When ordered GaP0.4Sb0.6 (Imm2) is calculated with r²SCAN, the formation energy per atom is -0.29 eV/atom.